Simulation summary

Within transition-state theory on optB88-vdW//r2SCAN+rVV10, dicarbonyl(methylcyclopentadienyl)(nitrosyl)molybdenum adsorbed on clean Cu(111) (surface cell area 0.88 nm²) (remark: not checked against measurements) is found to have a molecular desorption activation energy from the local Arrhenius slope at 250 °C of 0.75 eV, a log10 of the first-order rate constant for molecular desorption in s⁻¹ at 150 °C of 9.4, a log10 of the first-order rate constant for molecular desorption in s⁻¹ at 250 °C of 11.1, a log10 of the first-order rate constant for molecular desorption in s⁻¹ at 350 °C of 12.3 and a log10 of the first-order rate constant for molecular desorption in s⁻¹ at 450 °C of 13.1. Within HISS, O interstitial in amorphous Ga-Zn-O (Ga:Zn = 1:1) (where the defect of charge 0 is a peroxide species, each O coordinated to Ga and Zn, the first at 1.91 and 2.00 Å, the second at 1.89 and 2.32 Å, respectively) (remark: a learned potential made the glass; not checked against measurements, and a related check on crystals missed; one site in one model) is found to have a (0/-2) thermodynamic transition level below the conduction band edge of 1.87 eV and a (0/-2) thermodynamic transition level above the valence band edge of 1.99 eV. the removal of one oxygen atom from an isolated TiOBr molecule to leave TiBr was studied in CCSD(T)//ωB97X-D3(BJ) (remark: not checked against measurements; some of this molecule's thresholds have a large triples correction), where its D_0 equals 7.26 eV. Within transition-state theory on HSE06-D3(BJ)//r2SCAN+rVV10, the reaction Ge2H6 → Ge2H5* + H* (with the H going to the surface's N, opening one of the surface's Si-N bonds) on a-Si3N4 with 4.3 NH2/nm² and 4.3 NH/nm² (1.16 nm² supercell, gas pressure 10 Pa) (remark: r2SCAN+rVV10 missed its lab check on sticking probabilities; its edge-sharing tetrahedra may be unusually reactive; one patch of a glass that a learned potential made; the slab has a lower form; with estimated vibrations) is found to have an Arrhenius activation energy of the reaction from the adsorbed state at 250 °C of 0.74 eV, a decadic logarithm of the rate coefficient in s⁻¹ for reaction out of the adsorbed state at 250 °C of 5.7, a log10 of the reverse rate constant in s⁻¹ at 250 °C of 9.4 and a log10 of the site-normalised forward rate (s⁻¹) at 250 °C, reverse step neglected of -0.7.